DFT results

Ga4Al3P3Sb4 (R3m)
functional: LDA
remark: doubtful: it includes the strain energy of another functional's geometry
formation energy: -0.19 eV per atom